Calculated properties

* Li2PtP (space group R3m): DFT (PBEsol) phonon-limited resistivity at 300 K along the best direction 13.20 μΩ cm, ratio of the highest to the lowest resistivity by direction 19.35, phonon-limited resistivity at 77 K by Ziman's formula 3.34 μΩ cm, rise of the phonon-limited resistivity with temperature at 300 K 0.367 % per K, Drude lifetime of the electrons at 300 K 7.4 fs, plasma energy in PBEsol 5.86 eV
* LiBa₂AgPo₄ (space group No. 115): r²SCAN+rVV10 density 7.57 g/cm³, energy above competing phases 17 meV/atom, cohesive energy 3.48 eV/atom, states at Fermi level 0.11 per eV per atom
* Na₂Si₂O₅ (space group No. 37): DD-RSH-CAM theoretical band gap 9.48 eV
* LiAlO₂ (space group No. 33): r²SCAN, static, by perturbation theory powder's static d 0.52 pm/V, static d for like polarisations in the best direction 1.22 pm/V
* RbBiO2 (space group C2/c): DFT (r2SCAN) static dielectric constant 11.8
* HgPt₄S₅ (space group No. 15): HSE06 with spin-orbit coupling theoretical band gap 2.00 eV
* LiSrN (space group P42/mmc), temperature: 300, bands: hse06, carriers: holes, doping: 19: perturbation theory (r²SCAN) electronic permittivity, as AMSET was given it 5.8
* CsBaAs (space group No. 62): r²SCAN+rVV10 theoretical least direct gap 1.55 eV
* HgTaS₂ (space group No. 26): r²SCAN+rVV10 least plasma energy over polarisations 1.00 eV, share of sunlight that a flat surface absorbs 61 %, plasmonic quality −ε1/ε2 at 633 nm 0.00, reflectance at 633 nm 29 %, transmittance of daylight through a film 10 nm thick 70 %, contrast of the reflectance between polarisations at 633 nm 29 points
* tetragonal CsReO₄ (space group No. 141): DFT (r2SCAN) theoretical band gap 4.82 eV
* Ge₂Te₃I₄ (space group No. 12): hybrid DFT (HSE06) theoretical band gap 1.35 eV
* Hf2Ge (space group I4/mcm): DFT (r2SCAN) density 12.39 g/cm³, energy above competing phases -56 meV/atom, cohesive energy 6.25 eV/atom, states at Fermi level 0.37 per eV per atom
* Cs₂VO₃F (space group No. 8): hybrid DFT (HSE06) theoretical least direct gap 5.40 eV
* ScSbO₄ (space group No. 65): DFT (r2SCAN) hole mass in the heaviest direction 2.138 mₑ, holes' distance to the next band at their edge 0.67 eV
* PbF₃ (space group No. 148): DFT (PBEsol) volume 21.3 Å³/atom
* BiSbI4Cl2 (space group Cm): r²SCAN+D4 holes' least distance to the next band, among the states near their edge 0.29 eV, hole mass in the lightest direction 0.49 mₑ, hole mass in the heaviest direction 10.77 mₑ, holes' distance to the next band at their edge 0.62 eV